Calculated properties

We ran r2SCAN+rVV10 on BaSrCu2Sb2 (space group P-3m1) and found that its imaginary part of the interband dielectric function at 3 eV is 8.5 and its imaginary part of the interband dielectric function at 5 eV is 5.7.

We ran r2SCAN on Mg4Hf (space group I4/mmm) and found that its imaginary part of the interband dielectric function at 3 eV is 7.5 and its imaginary part of the interband dielectric function at 5 eV is 2.3.

We ran r2SCAN on LaRh6Ga12 (space group R-3m, no. 166) and found that its imaginary part of the interband dielectric function at 3 eV is 15 and its imaginary part of the interband dielectric function at 5 eV is 9.3.

When V2Ru3Ir (space group P2/m, no. 10) is calculated with r2SCAN, the imaginary part of the interband dielectric function at 3 eV is 33 and the imaginary part of the interband dielectric function at 5 eV is 9.7.

We ran r2SCAN on ZrTaRu (space group Cmcm, no. 63) and found that its imaginary part of the interband dielectric function at 0.5 eV is 27, its imaginary part of the interband dielectric function at 0.75 eV is 35, its imaginary part of the interband dielectric function at 1 eV is 34, its imaginary part of the interband dielectric function at 1.25 eV is 31, its imaginary part of the interband dielectric function at 1.5 eV is 31 and its imaginary part of the interband dielectric function at 2 eV is 36.

We ran r2SCAN on Ca3Ir4Si4 (space group Immm, no. 71) and found that its imaginary part of the interband dielectric function at 3 eV is 11 and its imaginary part of the interband dielectric function at 5 eV is 5.9.

We ran r2SCAN on VCoRh2 (space group P4/mmm, no. 123) and found that its imaginary part of the interband dielectric function at 3 eV is 25 and its imaginary part of the interband dielectric function at 5 eV is 7.2.

We ran r2SCAN on W2PdPt3 (space group Pmm2) and found that its imaginary part of the interband dielectric function at 0.5 eV is 30, its imaginary part of the interband dielectric function at 0.75 eV is 27, its imaginary part of the interband dielectric function at 1 eV is 29, its imaginary part of the interband dielectric function at 1.25 eV is 34, its imaginary part of the interband dielectric function at 1.5 eV is 32 and its imaginary part of the interband dielectric function at 2 eV is 26.

We ran r2SCAN on MgNiSi (space group I4/mmm, no. 139) and found that its imaginary part of the interband dielectric function at 0.5 eV is 32, its imaginary part of the interband dielectric function at 0.75 eV is 21, its imaginary part of the interband dielectric function at 1 eV is 14, its imaginary part of the interband dielectric function at 1.25 eV is 15, its imaginary part of the interband dielectric function at 1.5 eV is 17 and its imaginary part of the interband dielectric function at 2 eV is 9.7.

We ran r2SCAN on Ca2Rh3IrAs4 (space group P-4m2) and found that its imaginary part of the interband dielectric function at 3 eV is 7.3 and its imaginary part of the interband dielectric function at 5 eV is 7.8.

When UAsSe (space group P4/nmm, no. 129) is calculated with r2SCAN, the imaginary part of the interband dielectric function at 3 eV is 9.0 and the imaginary part of the interband dielectric function at 5 eV is 10.

When CaAuGaAl (space group Cmc2_1, no. 36) is calculated with r2SCAN, the imaginary part of the interband dielectric function at 0.5 eV is 33, the imaginary part of the interband dielectric function at 0.75 eV is 31, the imaginary part of the interband dielectric function at 1 eV is 22, the imaginary part of the interband dielectric function at 1.25 eV is 20, the imaginary part of the interband dielectric function at 1.5 eV is 22 and the imaginary part of the interband dielectric function at 2 eV is 23.

We ran r2SCAN on Y2AuAl8 (space group P4/mmm, no. 123) and found that its imaginary part of the interband dielectric function at 3 eV is 22 and its imaginary part of the interband dielectric function at 5 eV is 7.3.

We ran r2SCAN on LaIr2Al3 (space group Cmcm) and found that its imaginary part of the interband dielectric function at 3 eV is 8.1 and its imaginary part of the interband dielectric function at 5 eV is 8.7.

We ran r2SCAN on CaPdAu6 (space group P4/mmm) and found that its imaginary part of the interband dielectric function at 0.5 eV is 83, its imaginary part of the interband dielectric function at 0.75 eV is 48, its imaginary part of the interband dielectric function at 1 eV is 25, its imaginary part of the interband dielectric function at 1.25 eV is 16, its imaginary part of the interband dielectric function at 1.5 eV is 13 and its imaginary part of the interband dielectric function at 2 eV is 9.9.

We ran r2SCAN on Sc3InB4 (space group Pmmm, no. 47) and found that its imaginary part of the interband dielectric function at 0.5 eV is 31, its imaginary part of the interband dielectric function at 0.75 eV is 28, its imaginary part of the interband dielectric function at 1 eV is 17, its imaginary part of the interband dielectric function at 1.25 eV is 13, its imaginary part of the interband dielectric function at 1.5 eV is 16 and its imaginary part of the interband dielectric function at 2 eV is 14.

When SrZn2Al6 (space group P4/mmm, no. 123) is calculated with r2SCAN, the imaginary part of the interband dielectric function at 0.5 eV is 76, the imaginary part of the interband dielectric function at 0.75 eV is 56, the imaginary part of the interband dielectric function at 1 eV is 43, the imaginary part of the interband dielectric function at 1.25 eV is 36, the imaginary part of the interband dielectric function at 1.5 eV is 48 and the imaginary part of the interband dielectric function at 2 eV is 42.

We ran r2SCAN on U2N2S (space group P-3m1, no. 164) and found that its imaginary part of the interband dielectric function at 0.5 eV is 20, its imaginary part of the interband dielectric function at 0.75 eV is 15, its imaginary part of the interband dielectric function at 1 eV is 13, its imaginary part of the interband dielectric function at 1.25 eV is 9.2, its imaginary part of the interband dielectric function at 1.5 eV is 6.6 and its imaginary part of the interband dielectric function at 2 eV is 7.0.

We ran r2SCAN on Sr2AgGe3 (space group Fmmm, no. 69) and found that its imaginary part of the interband dielectric function at 0.5 eV is 12, its imaginary part of the interband dielectric function at 0.75 eV is 16, its imaginary part of the interband dielectric function at 1 eV is 17, its imaginary part of the interband dielectric function at 1.25 eV is 16, its imaginary part of the interband dielectric function at 1.5 eV is 11 and its imaginary part of the interband dielectric function at 2 eV is 16.

When Ca2Ir4GeSi3 (space group P-4m2, no. 115) is calculated with r2SCAN, the imaginary part of the interband dielectric function at 0.5 eV is 48, the imaginary part of the interband dielectric function at 0.75 eV is 45, the imaginary part of the interband dielectric function at 1 eV is 34, the imaginary part of the interband dielectric function at 1.25 eV is 33, the imaginary part of the interband dielectric function at 1.5 eV is 27 and the imaginary part of the interband dielectric function at 2 eV is 16.

We ran r2SCAN on AgZn7 (space group Fm-3m, no. 225) and found that its imaginary part of the interband dielectric function at 0.5 eV is 68, its imaginary part of the interband dielectric function at 0.75 eV is 75, its imaginary part of the interband dielectric function at 1 eV is 60, its imaginary part of the interband dielectric function at 1.25 eV is 39, its imaginary part of the interband dielectric function at 1.5 eV is 24 and its imaginary part of the interband dielectric function at 2 eV is 11.

We ran r2SCAN on Rh3Zn2Al (space group Cmmm) and found that its imaginary part of the interband dielectric function at 0.5 eV is 24, its imaginary part of the interband dielectric function at 0.75 eV is 16, its imaginary part of the interband dielectric function at 1 eV is 14, its imaginary part of the interband dielectric function at 1.25 eV is 13, its imaginary part of the interband dielectric function at 1.5 eV is 12 and its imaginary part of the interband dielectric function at 2 eV is 13.

When NiCuSb2 (space group P-3m1) is calculated with r2SCAN, the imaginary part of the interband dielectric function at 0.5 eV is 42, the imaginary part of the interband dielectric function at 0.75 eV is 37, the imaginary part of the interband dielectric function at 1 eV is 49, the imaginary part of the interband dielectric function at 1.25 eV is 49, the imaginary part of the interband dielectric function at 1.5 eV is 36 and the imaginary part of the interband dielectric function at 2 eV is 19.

We ran r2SCAN on Hf3NiPt2Zn3 (space group P-62m) and found that its imaginary part of the interband dielectric function at 0.5 eV is 90, its imaginary part of the interband dielectric function at 0.75 eV is 53, its imaginary part of the interband dielectric function at 1 eV is 30, its imaginary part of the interband dielectric function at 1.25 eV is 20, its imaginary part of the interband dielectric function at 1.5 eV is 17 and its imaginary part of the interband dielectric function at 2 eV is 27.